Calculated properties

crystal  system  functional  remark  lattice parameter fixed to that of the isolated monolayer [Å]  interlayer E_bind (per interface) [meV/Å^2]  potential step (top vacuum minus bottom vacuum) [mV]  perpendicular 2D polarization P_⊥ (positive from bottom to top) [pC/m]
5-layer stack of BN in Ab Bc Ca Ab Ba stacking  sites labeled bottom to top, uppercase for anions and lowercase for cations  optB86b-vdW  not checked against measurements  2.510  25.47  435.4  3.855